DFT results

Crystal & Symmetry & Functional & Magnetic moment per atom [μ_B/atom] \\
\hline
Mg$_{5}$Be$_{2}$B$_{13}$ & #166 & PBE & 0.00 \\